Pt3PdGeSi3 in Pm, No. 6, at 16 GPa; GGA-PBEsol; a 5.471 angstrom; unit cell dimension b 3.509 angstrom; cell length c 5.867 angstrom; theoretical density 12.51 g/cm^3; average nearest-neighbor distance ⟨d_NN⟩ 2.402 angstrom; ⟨d_NN⟩ (Pd site, 6-fold coordination) 2.468 angstrom
C in Fd-3m, at 3 GPa; r²SCAN; a 3.555 angstrom; theoretical density 3.550 g/cm^3; average nearest-neighbor distance ⟨d_NN⟩ 1.540 angstrom; minimum first-shell distance around C 1.540 angstrom; maximum first-shell C–neighbour separation r_max 1.540 angstrom; volume change -0.658 %; vs experiment: C (diamond, Fd-3m) at ambient pressure: a = 3.559 Å, density = 3.5 g/cm³ (CVD)
Ba2ZrTiO6 in P4/mmm, No. 123; GGA-PBE; a 4.153 angstrom; cell length c 8.235 angstrom; theoretical density 5.960 g/cm^3; average nearest-neighbor distance ⟨d_NN⟩ 2.200 angstrom
HfV4S5Se5 in P3m1, No. 156, at 1 GPa; PBE+D3(BJ); a 3.324 angstrom; cell length c 28.32 angstrom; theoretical density 5.744 g/cm^3; average nearest-neighbor distance ⟨d_NN⟩ 2.436 angstrom; minimum first-shell distance around S 2.352 angstrom; maximum first-shell S–neighbour separation r_max 2.373 angstrom